Calculated properties

RuCo2CuAl4 in I4/mmm, +0.75% biaxial strain in the (001) plane / PET-OMat-S (machine-learned potential) / E_strained − E_unstrained: 0.794 meV/atom / mean biaxial stress (tension positive): 1.338 GPa
monoclinic AgCo2In4Ti4 in P2/m, biaxial ε_∥ = +2.4%, (001) plane / SevenNet-l3i5 (machine-learned potential) / E_strained − E_unstrained: 7.591 meV/atom / mean biaxial stress (tension positive): 2.712 GPa
orthorhombic Pb6S2SeTe3 in Pmmm, biaxial ε_∥ = -1.5%, (001) plane / DFT (r2SCAN) / E_strained − E_unstrained: 4.251 meV/atom / mean biaxial stress (tension positive): -1.477 GPa
trigonal In6S3Se2Te in P3m1, under uniaxial strain of -2% in the [11-20] direction / r2SCAN+D3(BJ) / E_strained − E_unstrained: 2.402 meV/atom / uniaxial normal stress (compression negative): -1.327 GPa
orthorhombic Co2Cu3Ni2 in Imm2, uniaxial strain ∥ [001]: -1.5%, transverse dimensions constant / EAM (force field) / E_strained − E_unstrained: 2.331 meV/atom / uniaxial normal stress (compression negative): -4.541 GPa
SrAg2GeS2Se2 in P1, -3% biaxial strain in the (010) plane / MACE-MPA-0 (machine-learned potential) / E_strained − E_unstrained: 7.162 meV/atom / mean biaxial stress (tension positive): -1.362 GPa
tetragonal MnNi2PtW2 in P4mm, biaxial ε_∥ = +1.6%, (100) plane / PET-OMat-S (machine-learned potential) / E_strained − E_unstrained: 4.114 meV/atom / mean biaxial stress (tension positive): 3.507 GPa
hexagonal AlAu2Zr in P63/mmc, biaxially strained by -2.4% in the (0001) plane, cell otherwise fixed / EAM (force field) / E_strained − E_unstrained: 15.50 meV/atom / mean biaxial stress (tension positive): -5.622 GPa
tetragonal CoNiRu4Ta2 in P4/mmm, under uniaxial strain of -3% in the [001] direction / mBEEF (remark: doubtful) / E_strained − E_unstrained: 6.785 meV/atom
rhombohedral Al2N8Sc3Y3 in R3m, under uniaxial strain of -1.5% in the [1-100] direction / DFT (r2SCAN) / E_strained − E_unstrained: 2.419 meV/atom / uniaxial normal stress (compression negative): -4.458 GPa
hcp Ni in P63/mmc, +1.5% uniaxial strain along [0001] / PET-OMat-S (machine-learned potential) / E_strained − E_unstrained: 2.213 meV/atom / uniaxial normal stress (compression negative): 4.355 GPa
tetragonal Al5Pt2Ti in I4/mmm, uniaxial strain ∥ [100]: +2.4%, transverse dimensions constant / PET-OMAD-S (machine-learned potential) / E_strained − E_unstrained: 4.674 meV/atom / uniaxial normal stress (compression negative): 4.138 GPa
trigonal GaLaN2 in P3121, under uniaxial strain of -3.6% in the [0001] direction / MACE-MPA-0 (machine-learned potential) / E_strained − E_unstrained: 8.548 meV/atom / uniaxial normal stress (compression negative): -4.947 GPa
triclinic Ag5Al4 in P-1, under uniaxial strain of +0.75% in the [001] direction / SevenNet-0 (machine-learned potential) / E_strained − E_unstrained: 0.139 meV/atom / uniaxial normal stress (compression negative): 0.358 GPa
monoclinic Al2N5Sc2Y in C2/m, biaxially strained by +1% in the (001) plane, cell otherwise fixed / PET-OMat-S (machine-learned potential) / E_strained − E_unstrained: 3.159 meV/atom / mean biaxial stress (tension positive): 4.501 GPa
C40 CrSi2, biaxial ε_∥ = -1.5%, (0001) plane / PET-MAD-S 1.6 (machine-learned potential) / E_strained − E_unstrained: 6.455 meV/atom / mean biaxial stress (tension positive): -6.113 GPa
Al2BAs3 in Imm2, +0.75% shear strain between [001] and [100] / DFT (PBEsol) / E_strained − E_unstrained: 0.220 meV/atom / shear stress component: 0.481 GPa
tetragonal Ag8Ni in I4/mmm, biaxial ε_∥ = +3%, (001) plane / hybrid DFT (HSE06) / E_strained − E_unstrained: 5.239 meV/atom / mean biaxial stress (tension positive): 1.698 GPa
trigonal CoIr2PdSi2 in P3m1, biaxial ε_∥ = -1%, (0001) plane / HSEsol (remark: doubtful) / E_strained − E_unstrained: 3.702 meV/atom / mean biaxial stress (tension positive): -4.428 GPa
hexagonal BaCo2Si in P63/mmc, biaxial ε_∥ = -1.2%, (0001) plane / DFT (PBEsol) / E_strained − E_unstrained: 4.368 meV/atom / mean biaxial stress (tension positive): -3.186 GPa
monoclinic Al4As2CdP2S in Pm, biaxial ε_∥ = +0.75%, (001) plane / DFT (r2SCAN) / E_strained − E_unstrained: 1.224 meV/atom / mean biaxial stress (tension positive): 1.223 GPa
orthorhombic Mg6Pb2SSe4Te3 in Fmm2, biaxial ε_∥ = -2%, (001) plane / DFT (PBEsol) / E_strained − E_unstrained: 2.264 meV/atom / mean biaxial stress (tension positive): -0.595 GPa
rhombohedral AlBr6GaPb in R3, under uniaxial strain of +1% in the [11-20] direction / SevenNet-0+D3(BJ) (machine-learned potential) / E_strained − E_unstrained: -0.085 meV/atom / uniaxial normal stress (compression negative): -0.021 GPa
tetragonal B5CSm in P4mm, biaxially strained by +1% in the (001) plane, cell otherwise fixed / SevenNet-l3i5 (machine-learned potential) / E_strained − E_unstrained: 2.323 meV/atom / mean biaxial stress (tension positive): 3.757 GPa